DFT results

r2SCAN gives a Bi substitutional on Al (site 4 of 7) in Al₄Mo (space group Cm, #8) (1 in every 24 substituted) a length of lattice vector a of 5.265 angstrom, a b of 17.91 angstrom, a unit cell dimension c of 5.259 angstrom, a mean distance between the dopant and its 10 nearest neighbours of 2.938 angstrom and a volume change per atom of 2.771 %.
r2SCAN+D3(BJ) gives N substituting for S (site 4 of 7) in NbW3S7Te (space group P3m1) (1 in 21) a length of lattice vector a of 3.240 angstrom, a unit cell dimension c of 24.97 angstrom, a mean distance between the dopant and its 3 nearest neighbours of 2.021 angstrom and a volume change per atom of -1.037 %.
PBEsol predicts that Au7CuIn2Sb2 (gold copper indium antimonide) (space group No. 12) has a length of lattice vector a of 5.554 angstrom, a b of 5.554 angstrom and a unit cell dimension c of 16.87 angstrom.
r2SCAN predicts that TiTaRu6 (space group P4/mmm) has a length of lattice vector a of 3.837 angstrom and a unit cell dimension c of 7.769 angstrom.
r2SCAN gives VNi14Si (vanadium nickel silicide) (space group No. 123) (remark: doubtful) a length of lattice vector a of 4.940 angstrom and a unit cell dimension c of 6.942 angstrom.
r2SCAN gives Sn at the Ga position (Sn_Ga) (next to 8 Ga and 4 La) in LaScGa6 intermetallic (space group No. 123) (1 in 24) a length of lattice vector a of 4.311 angstrom, a unit cell dimension c of 8.502 angstrom, a mean distance between the dopant and its 12 nearest neighbours of 3.162 angstrom and a volume change per atom of 1.246 %.
PBEsol gives DyCd2 (space group P6/mmm) a length of lattice vector a of 4.920 angstrom, a unit cell dimension c of 3.373 angstrom, a ρ of 9.095 g/cm³, an average nearest-neighbor distance of 2.995 angstrom and a separation of the closest pair of atoms of 2.841 angstrom.
r2SCAN predicts that Cu at the Ag position (Cu_Ag) in Mg2AgInSe4 (magnesium silver indium selenide) (space group No. 8) (1 in 4) has a length of lattice vector a of 15.47 angstrom, a b of 4.243 angstrom, a unit cell dimension c of 7.340 angstrom, a mean distance between the dopant and its 4 nearest neighbours of 2.451 angstrom and a volume change per atom of -1.628 %.
r2SCAN gives Lu at the W position (Lu_W) in WAl5 intermetallic (space group No. 182) (1 in 8) a length of lattice vector a of 4.899 angstrom, a unit cell dimension c of 8.906 angstrom, a mean distance between the dopant and its 12 nearest neighbours of 2.861 angstrom and a volume change per atom of 2.072 %.
r2SCAN predicts that wurtzite aluminium arsenide has a length of lattice vector a of 4.004 angstrom and a unit cell dimension c of 6.587 angstrom.
r2SCAN gives Cu at the Al position (Cu_Al) (site 2 of 2) in Al4Zr2C5 (aluminum zirconium carbide) (space group No. 12) (1 in 12) a length of lattice vector a of 5.802 angstrom, a b of 3.350 angstrom, a unit cell dimension c of 13.74 angstrom, a mean distance between the dopant and its 4 nearest neighbours of 2.128 angstrom and a volume change per atom of -0.043 %.
r2SCAN gives Mg2NiAg intermetallic (space group No. 123) a length of lattice vector a of 3.079 angstrom and a unit cell dimension c of 6.695 angstrom.
r2SCAN predicts that BaRh2In9 intermetallic (space group No. 191) has a length of lattice vector a of 8.894 angstrom and a unit cell dimension c of 4.314 angstrom.
r2SCAN predicts that Ti4RuFe3 intermetallic (space group No. 123) has a length of lattice vector a of 2.976 angstrom, a unit cell dimension c of 11.88 angstrom, a ρ of 7.259 g/cm³, an average nearest-neighbor distance of 2.569 angstrom and a separation of the closest pair of atoms of 2.561 angstrom.
r2SCAN predicts that La2Pd5Si2 (space group P4/mmm) has a length of lattice vector a of 4.321 angstrom and a unit cell dimension c of 8.923 angstrom.
r2SCAN+D3(BJ) gives TaHfSe2Te2 (space group No. 8) a length of lattice vector a of 14.56 angstrom, a b of 3.704 angstrom, a unit cell dimension c of 6.437 angstrom, a ρ of 8.230 g/cm³, an average nearest-neighbor distance of 2.681 angstrom and a β (conventional cell) of 116.1 °.